Calculated properties

Cs2MnU2Te6 in C2/m / r2SCAN+rVV10 / DOS at the Fermi level: 0.18 per eV per atom
Ba2AuGe3 in P-6m2 / r²SCAN / DOS at the Fermi level: 0.78 per eV per atom
AgAl3Ca2Zn4 in P-4m2 / r²SCAN / DOS at the Fermi level: 0.44 per eV per atom
PrRe4Si2 in Cmmm / r²SCAN / DOS at the Fermi level: 0.61 per eV per atom
CaPd2Sb in Pnma / r²SCAN / DOS at the Fermi level: 0.30 per eV per atom
ScSiW in Pnma / r²SCAN / DOS at the Fermi level: 0.41 per eV per atom
Pd4YZn3 in R-3m / r²SCAN / DOS at the Fermi level: 0.41 per eV per atom
AgAsSr2 in Amm2 / r2SCAN+rVV10 / DOS at the Fermi level: 0.080 per eV per atom
AuPt3Sr4 in Pmm2 / r²SCAN / DOS at the Fermi level: 0.28 per eV per atom
AuBa4Pd3 in Pmm2 / r²SCAN / DOS at the Fermi level: 0.42 per eV per atom
Mn3BrCl7 in P3m1 / r2SCAN+U+rVV10 / DOS at the Fermi level: 0.66 per eV per atom
CHfSZr in P-3m1 / r²SCAN / DOS at the Fermi level: 0.16 per eV per atom